Relaxed structures from a DFT study of these cases:
- a bilayer of HfSSe (S-Hf-Se from the bottom) on HfSSe (Se-Hf-S from the bottom) in AcB CaB stacking; sites lettered from the bottom, anions in capitals
- a bilayer of HfSSe (S-Hf-Se from the bottom) on HfSSe (Se-Hf-S from the bottom) midway between AcB CaB and AcB AbC stacking; sites lettered from the bottom, anions in capitals
- a bilayer of HfSSe (S-Hf-Se from the bottom) on HfSSe (Se-Hf-S from the bottom) in AcB BcA stacking; sites lettered from the bottom, anions in capitals
- a bilayer of HfSSe (S-Hf-Se from the bottom) on HfSSe (Se-Hf-S from the bottom) sliding from AcB CaB to AcB AbC stacking; sites lettered from the bottom, anions in capitals
- a bilayer of HfSSe (S-Hf-Se from the bottom) on HfSSe (Se-Hf-S from the bottom) with its upper layer shifted 1/6 of the cell's long diagonal from AcB BcA stacking; sites lettered from the bottom, anions in capitals
- a bilayer of HfSSe (S-Hf-Se from the bottom) on HfSSe (Se-Hf-S from the bottom) with its upper layer shifted 5/12 of the cell's long diagonal from AcB BcA stacking; sites lettered from the bottom, anions in capitals

They can include metastable forms, forms that only their symmetry keeps from distorting, and reference structures, such as a clean host or a free molecule. Many lattices were held, and may come from another functional.

A free-standing sheet (2 Hf, 2 S and 2 Se atoms), relaxed in r2SCAN+rVV10:
6
Lattice="3.1928 -1.8434 0 3.1928 1.8434 0 0 0 24" pbc="T T F"
Se 4.257 0 7.205
Hf 2.129 0 8.813
S 0 0 10.199
S 0 0 13.801
Hf 2.129 0 15.187
Se 4.257 0 16.795

A free-standing sheet (2 Hf, 2 S and 2 Se atoms), relaxed in r2SCAN+rVV10 with the layers' lateral shift held:
6
Lattice="3.1928 -1.8434 0 3.1928 1.8434 0 0 0 24" pbc="T T F"
Se 4.258 0 7.32
Hf 2.131 0 8.927
S 6.382 0 10.313
S 1.067 0 13.687
Hf 3.191 0 15.073
Se 5.32 0 16.68

A free-standing sheet (2 Hf, 2 S and 2 Se atoms), relaxed in r2SCAN+rVV10:
6
Lattice="3.1928 -1.8434 0 3.1928 1.8434 0 0 0 24" pbc="T T F"
Se 4.257 0 7.457
Hf 2.129 0 9.064
S 0 0 10.45
S 2.129 0 13.549
Hf 4.257 0 14.936
Se 0 0 16.543

A free-standing sheet (2 Hf, 2 S and 2 Se atoms), relaxed in r2SCAN+rVV10 with the layers' lateral shift held:
6
Lattice="3.1928 -1.8434 0 3.1928 1.8434 0 0 0 24" pbc="T T F"
Se 4.257 0 7.437
Hf 2.127 0 9.044
S 0.001 0 10.43
S 2.66 0 13.57
Hf 4.789 0 14.956
Se 0.533 0 16.563

A free-standing sheet (2 Hf, 2 S and 2 Se atoms), relaxed in r2SCAN+rVV10 with the layers' lateral shift held:
6
Lattice="3.1928 -1.8434 0 3.1928 1.8434 0 0 0 24" pbc="T T F"
Se 4.258 0 7.421
Hf 2.128 0 9.028
S 0 0 10.414
S 3.193 0 13.586
Hf 5.321 0 14.972
Se 1.065 0 16.579

A free-standing sheet (2 Hf, 2 S and 2 Se atoms), relaxed in rev-vdW-DF2:
6
Lattice="3.1824 -1.8374 0 3.1824 1.8374 0 0 0 24" pbc="T T F"
Se 4.243 0 7.221
Hf 2.122 0 8.854
S 0 0 10.253
S 0 0 13.747
Hf 2.122 0 15.146
Se 4.243 0 16.779

A free-standing sheet (2 Hf, 2 S and 2 Se atoms), relaxed in rev-vdW-DF2 with the layers' lateral shift held:
6
Lattice="3.1824 -1.8374 0 3.1824 1.8374 0 0 0 24" pbc="T T F"
Se 4.244 0 7.322
Hf 2.124 0 8.955
S 6.361 0 10.355
S 1.064 0 13.645
Hf 3.181 0 15.045
Se 5.303 0 16.678

A free-standing sheet (2 Hf, 2 S and 2 Se atoms), relaxed in rev-vdW-DF2:
6
Lattice="3.1824 -1.8374 0 3.1824 1.8374 0 0 0 24" pbc="T T F"
Se 4.243 0 7.457
Hf 2.122 0 9.09
S 0 0 10.491
S 2.122 0 13.509
Hf 4.243 0 14.91
Se 0 0 16.543

A free-standing sheet (2 Hf, 2 S and 2 Se atoms), relaxed in rev-vdW-DF2 with the layers' lateral shift held:
6
Lattice="3.1824 -1.8374 0 3.1824 1.8374 0 0 0 24" pbc="T T F"
Se 4.243 0 7.431
Hf 2.12 0 9.064
S 0.002 0 10.464
S 2.651 0 13.536
Hf 4.773 0 14.936
Se 0.532 0 16.569

A free-standing sheet (2 Hf, 2 S and 2 Se atoms), relaxed in rev-vdW-DF2 with the layers' lateral shift held:
6
Lattice="3.1824 -1.8374 0 3.1824 1.8374 0 0 0 24" pbc="T T F"
Se 4.244 0 7.413
Hf 2.121 0 9.046
S 0 0 10.447
S 3.183 0 13.553
Hf 5.303 0 14.954
Se 1.061 0 16.587

A free-standing sheet (2 Hf, 2 S and 2 Se atoms), relaxed in optB86b-vdW:
6
Lattice="3.1779 -1.8347 0 3.1779 1.8347 0 0 0 24" pbc="T T F"
Se 4.237 0 7.216
Hf 2.119 0 8.85
S 0 0 10.252
S 0 0 13.748
Hf 2.119 0 15.15
Se 4.237 0 16.784

A free-standing sheet (2 Hf, 2 S and 2 Se atoms), relaxed in optB86b-vdW with the layers' lateral shift held:
6
Lattice="3.1779 -1.8347 0 3.1779 1.8347 0 0 0 24" pbc="T T F"
Se 4.238 0 7.315
Hf 2.122 0 8.95
S 6.352 0 10.352
S 1.062 0 13.648
Hf 3.176 0 15.05
Se 5.295 0 16.685

A free-standing sheet (2 Hf, 2 S and 2 Se atoms), relaxed in optB86b-vdW:
6
Lattice="3.1779 -1.8347 0 3.1779 1.8347 0 0 0 24" pbc="T T F"
Se 4.237 0 7.447
Hf 2.119 0 9.082
S 0 0 10.485
S 2.119 0 13.515
Hf 4.237 0 14.918
Se 0 0 16.553

A free-standing sheet (2 Hf, 2 S and 2 Se atoms), relaxed in optB86b-vdW with the layers' lateral shift held:
6
Lattice="3.1779 -1.8347 0 3.1779 1.8347 0 0 0 24" pbc="T T F"
Se 4.237 0 7.424
Hf 2.117 0 9.058
S 0.002 0 10.462
S 2.647 0 13.538
Hf 4.767 0 14.942
Se 0.531 0 16.576

A free-standing sheet (2 Hf, 2 S and 2 Se atoms), relaxed in optB86b-vdW with the layers' lateral shift held:
6
Lattice="3.1779 -1.8347 0 3.1779 1.8347 0 0 0 24" pbc="T T F"
Se 4.238 0 7.406
Hf 2.118 0 9.041
S 0 0 10.444
S 3.178 0 13.556
Hf 5.295 0 14.959
Se 1.06 0 16.594

A free-standing sheet (2 Hf, 2 S and 2 Se atoms), relaxed in LDA:
6
Lattice="3.1337 -1.8092 0 3.1337 1.8092 0 0 0 24" pbc="T T F"
Se 4.178 0 7.308
Hf 2.089 0 8.925
S 0 0 10.314
S 0 0 13.686
Hf 2.089 0 15.075
Se 4.178 0 16.692

A free-standing sheet (2 Hf, 2 S and 2 Se atoms), relaxed in LDA with the layers' lateral shift held:
6
Lattice="3.1337 -1.8092 0 3.1337 1.8092 0 0 0 24" pbc="T T F"
Se 4.178 0 7.407
Hf 2.092 0 9.024
S 6.265 0 10.414
S 1.046 0 13.586
Hf 3.132 0 14.976
Se 5.223 0 16.593

A free-standing sheet (2 Hf, 2 S and 2 Se atoms), relaxed in LDA:
6
Lattice="3.1337 -1.8092 0 3.1337 1.8092 0 0 0 24" pbc="T T F"
Se 4.178 0 7.542
Hf 2.089 0 9.159
S 0 0 10.55
S 2.089 0 13.45
Hf 4.178 0 14.841
Se 0 0 16.459

A free-standing sheet (2 Hf, 2 S and 2 Se atoms), relaxed in LDA with the layers' lateral shift held:
6
Lattice="3.1337 -1.8092 0 3.1337 1.8092 0 0 0 24" pbc="T T F"
Se 4.179 0 7.518
Hf 2.087 0 9.136
S 0.001 0 10.526
S 2.611 0 13.474
Hf 4.7 0 14.864
Se 0.523 0 16.482

A free-standing sheet (2 Hf, 2 S and 2 Se atoms), relaxed in LDA with the layers' lateral shift held:
6
Lattice="3.1337 -1.8092 0 3.1337 1.8092 0 0 0 24" pbc="T T F"
Se 4.179 0 7.5
Hf 2.087 0 9.118
S 0.001 0 10.508
S 3.134 0 13.492
Hf 5.221 0 14.882
Se 1.046 0 16.5

A free-standing sheet (2 Hf, 2 S and 2 Se atoms), relaxed in r2SCAN+rVV10 with the layers' lateral shift held:
6
Lattice="3.1928 -1.8434 0 3.1928 1.8434 0 0 0 24" pbc="T T F"
Se 4.258 -0.002 7.377
Hf 2.128 -0.001 8.984
S 3.193 -1.84 10.371
S 3.193 0.457 13.629
Hf 5.321 0.462 15.016
Se 1.065 0.463 16.623
